Calculated properties

At the GGA-PBEsol level, NbTaZr2Si4 in #10 (-2% isotropic strain within the (100) plane) shows a volume of 17.5 Å³ per atom.